First-principles data

Q: What does r²SCAN+SOC give for ZnAgPd₃ (001) (C2/m) (7.0 Å thick layer) (remark: doubtful: it includes the strain energy of another functional's geometry)?
A: The surface energy is 1.46 J/m².